First-principles data

crystal; symmetry; system; functional; remark; result
HfC (hafnium carbide); Fm-3m, cubic; W interstitial defect; RPBE on r2SCAN geometries; not checked against measurements; solution energy of W relative to bulk W 9.65 eV
Si (silicon); -; S on a lattice site, charge +1, spin 1/2, about Td symmetry, nucleus: S with 4 Si at 2.44 Å, part of the defect, 2.44 Å from the atom with the most spin; r2SCAN on HSE06 geometries; -; "³³S NQCC 0.00 MHz; Voronoi atomic spin population ρ 0.037 electrons"
alpha-aluminum oxide; -; substitutional C impurity at the O site neighboring a substitutional Ca impurity at the Al site, most stable configuration of each charge state; HSE06; "the supercell may bias an open shell's anisotropy; not checked against measurements"; "ΔE_form at ε_vol = -1.5% (hydrostatic), q = -1, EF at VBM 434 meV; ΔE_form at ε_vol = +1.5% (hydrostatic), q = -1, EF at VBM -427 meV; formation energy at -2% (001) biaxial strain relative to the unstrained crystal, charge state -1, Fermi level at the valence band maximum 936 meV; formation energy at +2% (001) biaxial strain relative to the unstrained crystal, charge state -1, Fermi level at the valence band maximum -1144 meV; E_form(ε = -1%) − E_form(ε = 0), uniaxial σ ∥ [100], q = -1, EF = EV, lowest-energy orientation 129 meV; E_form(ε = +1%) − E_form(ε = 0), uniaxial σ ∥ [100], q = -1, EF = EV, lowest-energy orientation -242 meV"
aqueous-phase breaking of the Si–O bond in SiF-O by HF at a corner of the triangular prism Si6O9, on the edge linking its two triangles, the remaining corners H-terminated, as a cluster model of SiO2; -; 3 additional explicit water molecules, 1 M etchant, associative mechanism; r2SCAN-D4/SMD//B3LYP-D4; "this method missed its lab check; in ωB97M-V/SMD it lies below a neighboring minimum, so is no barrier from that side"; Gibbs free energy of TS3 (H transfer) relative to the separated reactants at 25 °C 39.1 kJ mol⁻¹
3C-SiC (space group F-43m) with 1.56% of the Si atoms replaced by V (7.6×10²⁰ cm⁻³); -; regular array of uncharged dopant atoms, r2SCAN-optimized cell of the undoped host, site point group -42m, spin-orbit effects omitted; TASK on r2SCAN geometries; "not checked against measurements; another form is close in energy, and other methods may prefer it; other states lie between the host-like edges"; computed doping-induced band gap change between the host-like band edges 0.045 eV
a-HfO2 with F coverage of 6.7 nm⁻²; -; P atom (bonded to 3 H, and to Hf of the surface) of intact adsorbed PH3, adsorbed at a surface density of 0.84 × 10¹⁴ per cm²; r2SCAN+rVV10; "one small patch, and a learned potential made the glass; the surface is metastable, as it has a lower form; a bond of the surface opens"; "interatomic distance between bonded P and H atoms 1.41 angstrom; phosphorus–hafnium bond distance to the surface 2.83 angstrom; Δz above the uppermost heavy atom of the adsorbate-free surface 0.0 angstrom"
hcp Ru Σ7 (0001) twist grain boundary containing F; -; solute coverage of one atom per 1.33 nm²; r²SCAN; only its sign was checked against measurements; "Rice-Wang embrittlement energy per solute atom, signed negative for embrittlers and positive for cohesion enhancers, solute not redistributed after cleavage -2.16 eV; change in ideal work of separation per area, solute remaining where cleavage leaves it -0.26 J m-2"
AlInS2Se in a single α-In2Se3-type layer with bottom-up stacking S, Al, Se, In, S; -; relaxed from a polar starting structure with the fourfold-coordinated metal at the bottom and the sixfold-coordinated one on top; r²SCAN; "not checked against measurements; another form is lower than the polar one"; "vacuum-aligned VBM (upper-side vacuum) -6.830 eV; EC − E_vac,top -5.222 eV"